Crystal & System & Theory & Remark & Result \\
\hline
clean Ru(0001) & S atom (in OS; bonded to O, and to 2 Ru of the surface) of reacted SOCl2 (split into OS (on Ru) and 2 × Cl (on Ru)), coverage 0.99 per nm² & r²SCAN ΔSCF on r²SCAN+rVV10 geometries & not checked against measurements; other products may be lower & core-level S 2p3/2 binding-energy shift (relative to S bonded to O and 2 Cl in gaseous SOCl2, after adding the adsorbate-free surface's work function) -6.57 eV; initial-state part of the S 2p3/2 shift (relative to S bonded to O and 2 Cl in gaseous SOCl2, after adding the adsorbate-free surface's work function) -2.83 eV; final-state (screening) part of the S 2p3/2 shift (relative to S bonded to O and 2 Cl in gaseous SOCl2, after adding the adsorbate-free surface's work function) -3.74 eV \\
monoclinic HfO2 & complex of Al substituting for Hf and H at an interstitial site, charge +1, spin 1/2, about C1 symmetry, nucleus: O with 3 Hf at 2.13 to 2.20 Å, with the most spin & r²SCAN on HSE06 geometries & a lower, rearranged state exists & quadrupole coupling eQVzz/h of ¹⁷O -10.4 MHz; net spin on the atom (in its Voronoi cell) 0.660 electrons \\
decomposition of surface-bound MoO2Br to surface-bound MoOBr and oxygen adatom on Mo(111) & - & harmonic transition-state theory on RPBE//rev-vdW-DF2 & - & log10 of the forward rate constant in s⁻¹ (200 °C) 5.8; log10 of the forward rate constant in s⁻¹ (300 °C) 7.1; log10 of the forward rate constant in s⁻¹ (400 °C) 8.0; log10 of the backward rate constant in s⁻¹ (300 °C, per site at unit coverages) 10.2 \\
amorphous InGaZnO4 of low density (5.53 g/cm³) & O atom (bonded to 3 Ga; to 4 Ga without the defect; 2.17 Å from the defect) at an O vacancy holding one H (charge +1; as H on metal; the missing O was bonded to 3 Ga and 1 Zn; nearest metals Ga at 2.1 Å, Zn at 2.2 Å, Ga at 2.4 Å, Ga at 2.5 Å and Ga at 3.1 Å) & DFT (r2SCAN) & such values missed their lab check; a learned potential made the glass; the structure isn't a minimum in HSE06 & quadrupole coupling C_Q of ¹⁷O 6.16 MHz; field-gradient asymmetry η 0.22 \\